DFT results

According to SevenNet-0 (machine-learned potential), Hf2Rh (I4/mmm) has a V/N of 18.9 Å³ per atom.
At the HSE level, ordered Nb3Al0.5Ga0.5 (Pm-3, No. 200) (on the lattice of Nb6AlSn) shows a density of states N(E) averaged over approximately EF ± 0.2 eV of 0.960 states/eV per atom.